Formula & System & Theory & Remark & Calculated gap of the thin slab with its surface states (before the step) [eV] & Highest occupied level of the slab (before the step, relative to vacuum) [eV] & Lowest unoccupied level of the slab (before the step, relative to vacuum) [eV] & Calculated gap of the thin slab with its surface states (at the transition state) [eV] & Calculated gap of the thin slab with its surface states (after the step, with any gaseous product gone) [eV] & Highest occupied level of the slab (after the step, with any gaseous product gone, relative to vacuum) [eV] \\
\hline
Si(100)-2×1 fully terminated by H–Si–Si–H dimers & reaction Si-H* + Ge2H6 → Si-GeH3* + GeH4 (ligand exchange on a hydrogen-ended surface; GeH3 = germyl), 1.18 nm² cell & HSE06-D3(BJ)//r2SCAN+rVV10 & its k-points omit Γ, so the gap may be too wide & 2.12 & -5.50 & -3.38 & 2.08 & 2.12 & -5.68 \\
SiO2(101) (α-cristobalite, 4.9 single silanols/nm²) & reaction O-Ti(OEt)3* + H → O-Ti(OEt)2* + EtOH (ligand's removal by a hydrogen atom; following O-H* + Ti(OEt)4 → O-Ti(OEt)3* + EtOH; the grafted Ti is bonded to one O of the surface), 1.63 nm² cell & HSE06-D3(BJ)//r2SCAN+rVV10 & - & 5.83 & -7.62 & -1.79 & 2.78 & 3.51 & -4.78 \\